DFT results

InGaZnO₄ in the amorphous phase, O atom (bonded to 1 Ga and 3 Zn; 3.41 Å from the defect) at interstitial H (charge +1; as a hydroxyl; nearest metals Zn at 2.3 Å, Ga at 2.4 Å, Zn at 2.8 Å, In at 3.0 Å and Ga at 3.1 Å) by LAK on r2SCAN geometries (remark: such values missed their lab check; a learned potential made the glass; the structure isn't a minimum in HSE06; includes a lasting rearrangement of the glass) -> quadrupole coupling C_Q of ¹⁷O 2.65 MHz
amorphous In-Ga-Zn oxide (In:Ga:Zn = 3:1:2), O atom (bonded to 2 In, 1 Ga and 1 Zn at 1.85 to 2.34 Å), defect-free, quenched sample 6 by DFT (r2SCAN) (remark: such values missed their lab check; a learned potential made the glass) -> quadrupole coupling C_Q of ¹⁷O -2.20 MHz, field-gradient asymmetry η 0.24
amorphous Ga2O3, O atom (bonded to 4 Ga; 3.90 Å from the defect) at interstitial H (charge +1; as a hydroxyl; nearest metals Ga at 2.5 Å, Ga at 2.6 Å, Ga at 2.9 Å, Ga at 3.0 Å and Ga at 3.3 Å) by DFT (r2SCAN) (remark: such values missed their lab check; a learned potential made the glass) -> quadrupole coupling C_Q of ¹⁷O 3.13 MHz, field-gradient asymmetry η 0.76
amorphous InGaZnO_x (In/Ga/Zn molar ratio 1/3/6), O atom (bonded to 4 Zn; 3.81 Å from the defect) at interstitial H (charge +1; as a hydroxyl; nearest metals Zn at 2.5 Å, In at 2.5 Å, Zn at 2.8 Å, In at 2.8 Å and Zn at 2.8 Å) by LAK on r2SCAN geometries (remark: such values missed their lab check; a learned potential made the glass) -> quadrupole coupling C_Q of ¹⁷O -2.11 MHz
a-In-Ga-O (cation ratio In:Ga = 1:1), O atom (bonded to 3 In and 1 Ga; 3.61 Å from the defect) at interstitial H (charge -1; as H on metal; nearest metals Ga at 1.6 Å, In at 1.8 Å, Ga at 3.3 Å, In at 3.3 Å and In at 3.5 Å) by HSE06 on r2SCAN geometries (remark: such values missed their lab check; a learned potential made the glass; usually not the lowest form at this charge; includes a lasting rearrangement of the glass) -> quadrupole coupling C_Q of ¹⁷O 3.55 MHz
amorphous InGaZnO_x (In/Ga/Zn molar ratio 1/1/4), O atom (bonded to 1 In, 1 Ga and 1 Zn; 2.80 Å from the defect) at interstitial H (charge -1; as H on metal; nearest metals Zn at 1.6 Å, Zn at 1.7 Å, Zn at 2.9 Å, Ga at 3.2 Å and In at 3.5 Å) by HSE06 on r2SCAN geometries (remark: such values missed their lab check; a learned potential made the glass; usually not the lowest form at this charge; includes a lasting rearrangement of the glass) -> quadrupole coupling C_Q of ¹⁷O 3.84 MHz
a-In-Zn-O (cation ratio In:Zn = 1:1), O atom (bonded to 2 In and 1 Zn at 1.93 to 2.11 Å), pristine structure from quench run 3 by HSE06 on r2SCAN geometries (remark: such values missed their lab check; a learned potential made the glass) -> quadrupole coupling C_Q of ¹⁷O 4.54 MHz
amorphous InGaZnO_x (In/Ga/Zn molar ratio 2/1/1), O atom (bonded to 1 In and 3 Zn; 3.90 Å from the defect) at interstitial H (charge -1; as a hydroxyl; nearest metals Ga at 2.3 Å, Ga at 2.4 Å, Zn at 2.6 Å, Zn at 2.6 Å and Zn at 2.6 Å) by HSE06 on r2SCAN geometries (remark: such values missed their lab check; a learned potential made the glass; it may ionize in a larger cell; metals trap two of the electrons, and in HSE06 such forms are almost never as stable as charge +1) -> quadrupole coupling C_Q of ¹⁷O -2.64 MHz
amorphous InGaZnO_x (In/Ga/Zn molar ratio 1/3/2), O atom (bonded to 1 In, 1 Ga and 2 Zn; 2.84 Å from the defect) at interstitial H (charge -1; as a hydroxyl; nearest metals Ga at 2.4 Å, Zn at 2.6 Å, In at 3.0 Å, Ga at 3.1 Å and Zn at 3.3 Å) by LAK on r2SCAN geometries (remark: such values missed their lab check; a learned potential made the glass; metals trap two of the electrons, and in HSE06 such forms are almost never as stable as charge +1; includes a lasting rearrangement of the glass) -> quadrupole coupling C_Q of ¹⁷O 1.77 MHz
amorphous Ga-Zn oxide (Ga:Zn = 1:1), O atom (bonded to 4 Zn at 1.93 to 2.01 Å), defect-free, quenched sample 2 by LAK on r2SCAN geometries (remark: such values missed their lab check; a learned potential made the glass) -> quadrupole coupling C_Q of ¹⁷O 1.54 MHz
a-Ga-Zn-O (cation ratio Ga:Zn = 5:1), O atom (bonded to 2 Ga and 1 Zn; 3.87 Å from the defect) at an O vacancy (charge 0; the missing O was bonded to 3 Ga; nearest metals Ga at 1.6 Å, Ga at 1.6 Å, Ga at 2.3 Å, Ga at 3.3 Å and Ga at 3.7 Å) by DFT (r2SCAN) (remark: such values missed their lab check; a learned potential made the glass) -> quadrupole coupling C_Q of ¹⁷O 4.21 MHz, field-gradient asymmetry η 0.87
amorphous In-Ga-Zn oxide (In:Ga:Zn = 2:1:2), O atom (of a hydroxyl; neighbours Ga at 1.96 Å (which has 5 O), In at 2.25 Å (6 O), In at 2.43 Å (5 O); H at 0.991 Å; 0.99 Å from the defect) at interstitial H (charge -1; as a hydroxyl; nearest metals Ga at 2.3 Å, In at 2.4 Å, In at 2.6 Å, Zn at 2.7 Å and In at 2.9 Å) by HSE06 on r2SCAN geometries (remark: such values missed their lab check; a learned potential made the glass; metals trap two of the electrons, and in HSE06 such forms are almost never as stable as charge +1) -> quadrupole coupling C_Q of ¹⁷O -4.82 MHz, field-gradient asymmetry η 0.74
a-Ga-Zn-O (cation ratio Ga:Zn = 2:1), O atom (bonded to 3 Ga; 3.65 Å from the defect) at interstitial H (charge +1; as a hydroxyl; nearest metals Ga at 2.4 Å, Zn at 2.5 Å, Zn at 2.5 Å, Ga at 2.7 Å and Ga at 2.8 Å) by LAK on r2SCAN geometries (remark: such values missed their lab check; a learned potential made the glass) -> quadrupole coupling C_Q of ¹⁷O 4.28 MHz
amorphous In-Ga-Zn oxide (In:Ga:Zn = 4:2:3), O atom (bonded to 2 In, 1 Ga and 2 Zn at 1.96 to 2.50 Å), defect-free, quenched sample 6 by HSE06 on r2SCAN geometries (remark: such values missed their lab check; a learned potential made the glass) -> quadrupole coupling C_Q of ¹⁷O -2.36 MHz
amorphous In-Ga-Zn oxide (In:Ga:Zn = 4:1:1), O atom (bonded to 4 In; 3.78 Å from the defect) at interstitial H (charge +1; as a hydroxyl; nearest metals In at 2.4 Å, In at 2.6 Å, In at 2.7 Å, Zn at 2.7 Å and In at 3.1 Å) by HSE06 on r2SCAN geometries (remark: such values missed their lab check; a learned potential made the glass) -> quadrupole coupling C_Q of ¹⁷O -1.43 MHz
amorphous InGaZnO_x (In/Ga/Zn molar ratio 3/1/1), O atom (bonded to 2 In and 2 Ga; 3.72 Å from the defect) at an O vacancy holding two H (charge +2; as one H on metal and a hydroxyl; the missing O was bonded to 3 In; nearest metals In at 1.8 Å, In at 2.5 Å, In at 2.7 Å, Zn at 3.3 Å and In at 3.5 Å) by LAK on r2SCAN geometries (remark: such values missed their lab check; a learned potential made the glass) -> quadrupole coupling C_Q of ¹⁷O -2.38 MHz
amorphous In-Ga-Zn oxide (In:Ga:Zn = 1:2:1), O atom (bonded to 2 In, 1 Ga and 1 Zn; 2.93 Å from the defect) at an O vacancy (charge 0; the missing O was bonded to 1 In, 1 Ga and 1 Zn; nearest metals Ga at 1.6 Å, Zn at 1.8 Å, In at 2.0 Å, Zn at 3.4 Å and Ga at 3.5 Å) by HSE06 on r2SCAN geometries (remark: such values missed their lab check; a learned potential made the glass) -> quadrupole coupling C_Q of ¹⁷O -2.77 MHz
a-In-Ga-O (cation ratio In:Ga = 3:1), O atom (bonded to 2 In and 1 Ga; 3.41 Å from the defect) at an O vacancy (charge 0; the missing O was bonded to 2 In and 1 Ga; nearest metals Ga at 1.6 Å, In at 2.0 Å, In at 2.6 Å, In at 2.9 Å and In at 3.7 Å) by DFT (r2SCAN) (remark: such values missed their lab check; a learned potential made the glass) -> quadrupole coupling C_Q of ¹⁷O 6.06 MHz, field-gradient asymmetry η 0.42